First-principles data

Formula  System  Theory  Remark  Result
Cl substituting for Ni at the coincidence interface of NiAl(110) with bcc Ta(110)  solute coverage 1 atom per 0.70 nm², 2:3 coincidence cell, 0° rotation, Ta strained 0.1% and 0.1%  r²SCAN  this method missed its lab check; an idealized interface, with no sites tried inside the Ta; the conductor would break within itself first  Rice-Wang strengthening energy per solute atom (positive = strengthening, negative = embrittling), solute remaining on the Ta surface -4.36 eV; change in ideal work of separation per area, solute remaining on the Ta surface -1.00 J/m²
atomic chlorine adsorbate on unpassivated IrO$_2$(110)  adsorbate density 0.83 nm^-2  RPBE  the same calculation in r2SCAN+rVV10 missed its lab check; the thin slab distorts  adsorption energy (negative if bound) -2.84 eV; energy of adsorption from half an isolated Cl$_2$ molecule -1.55 eV
CH3CHNCH3 adsorbed on Cu(111)  -  RPBE//rev-vdW-DF2  the same calculation in rev-vdW-DF2 missed its lab check  adsorption energy E$_{ads}$ (negative = bound) 0.20 eV; energy of formation from CH$_4$(g), NH$_3$(g) and H$_2$(g) 4.01 eV
RuH$_2$(PF$_3$)$_4$* dissociation to RuH(PF$_3$)$_4$* + H* over the Ru/Si-terminated CsCl-type RuSi(110) slab  -  RPBE//rev-vdW-DF2  the reactant is unbound in this method, so this means little  E$_a$ from the adsorbed reactant 0.34 eV
gas-phase reaction Hf(NMe2)3(NC4H8) → Hf(NMe2)3 + NC4H8  NC4H8: pyrrolidino  PBE0-D3(BJ)  -  interatomic distance from hafnium to the nitrogen atom of the leaving ligand in the reactant 2.039 Å; overall Wiberg-Mayer bond order between the leaving ligand and the rest of the complex 0.94; relaxed force constant of the dissociating bond 291 N/m; net charge on the dissociating ligand in the undissociated reactant from Bader analysis -0.62 e; electronic dissociation energy with fragments kept at their geometries in the reactant 409 kJ/mol
SnF$_4$(001)  ligand transfer F* + SiCl4 → Cl* + SiFCl3, which hands Cl to a top Sn atom (originally bonded to 6 F), 1.65 nm² surface cell  transition-state theory on rev-vdW-DF2//r2SCAN+rVV10  r2SCAN+rVV10 missed its lab check on barriers  base-10 logarithm of the forward rate per unoccupied site in s⁻¹, from the gas at 1 Torr, 150 °C -8.8; base-10 logarithm of the forward rate per unoccupied site in s⁻¹, from the gas at 1 Torr, 250 °C -7.0; base-10 logarithm of the forward rate per unoccupied site in s⁻¹, from the gas at 1 Torr, 350 °C -5.8; log10 of the kinetic constant in s⁻¹ for the adsorbed molecule passing over the barrier at 150 °C 0.3; log10 of the kinetic constant in s⁻¹ for the adsorbed molecule passing over the barrier at 250 °C 2.4; log10 of the kinetic constant in s⁻¹ for the adsorbed molecule passing over the barrier at 350 °C 3.9
gas-phase dissociative electron attachment e⁻ + CrO2HEt → CrO2Et + H⁻  -  ωB97M-V//ωB97X-D3(BJ)  not checked against measurements; unsure, as CCSD(T) disagrees; the double hybrid and the other functionals disagree  thermodynamic threshold (T = 0 K) 1.30 eV
a-In–Ga–Zn–O with cation ratio In:Ga:Zn = 1:2:1  O atom (bonded to 3 In and 1 Ga; 2.61 Å from the defect) at an O vacancy (charge 0; the missing O was bonded to 3 In; nearest metals In at 1.8 Å, In at 2.0 Å, In at 2.6 Å, Ga at 3.4 Å and Ga at 4.0 Å)  HSE06 on r2SCAN geometries  such values missed their lab check; a learned potential made the glass; includes a lasting rearrangement of the glass  nuclear quadrupole coupling constant C_Q of ¹⁷O -3.36 MHz
gas-phase dissociative electron attachment e⁻ + SiF4(py) → SiF3(py)⁻ (as loosely held pieces) + F  py: pyridine  PBE0-D3(BJ)//ωB97X-D3(BJ)  not checked against measurements  thermodynamic threshold (T = 0 K) 4.43 eV
the aqueous cleavage of the Si-O bond of Si(OH)F2-OSiH3 (a cluster model of SiO2) by NH2OH (by its O)  3 further explicit waters, etchant at 1 mol/L, associative path  ωB97M-V/C-PCM//B3LYP-D4  this method missed its lab check; the change with temperature is unreliable  log₁₀(k$_{TST}$/s⁻¹) per bond (80 °C, [etchant] = 1 M) 0.6
amorphous InGaZnO4 of low density (5.53 g/cm³)  In atom (neighbours O at 2.03, 2.09, 2.21 and 2.22 Å; nearest metal In at 3.04 Å; 2.26 Å from the defect) at an O vacancy (charge +1; the missing O was bonded to 4 In; nearest metals In at 2.2 Å, In at 2.3 Å, In at 2.5 Å, In at 2.5 Å and Ga at 3.5 Å)  LAK on r2SCAN geometries  not checked against measurements; a learned potential made the glass; the isotropic part lacks core polarization; this form is never the stable one in HSE06  isotropic hyperfine interaction with the indium-115 nucleus 1492 MHz; smallest-magnitude principal value of the ¹¹⁵In hyperfine tensor 1438 MHz; intermediate-magnitude principal value of the ¹¹⁵In hyperfine tensor 1444 MHz; strongest principal hyperfine coupling to the indium-115 nucleus 1594 MHz
EtI adsorbed on bare α-MoO3(010)  not dissociated, surface concentration 0.77E14 cm-2  r2SCAN+rVV10  not checked against measurements  adsorption energy (negative if bound) -0.37 eV